Calculated properties

| compound | space group | method | lowest optical phonon frequency at Γ (imaginary shown as negative) [1/cm] |
|---|---|---|---|
| PbGeSeTe | R3m | PBEsol | 58.17 |